First-principles data

r2SCAN+SOC run on ZrSeTe (C2/m), -1.6% uniaxial strain along [100] finished: DOS within ~0.2 eV of EF = 0.105 states/eV per atom
GGA-PBEsol run on K2LiScI5Br (Cm) finished: atomic volume = 35.0 Å3/atom
r2SCAN+D3(BJ) run on Al₄Te₃SeAt₄ (P1), at 2 GPa (remark: without LO-TO splitting) finished: highest-frequency Γ mode without LO–TO splitting = 399 cm⁻¹
r²SCAN run on Na2SrSbF (P4/mmm) finished: formation energy = -1.78 eV atom⁻¹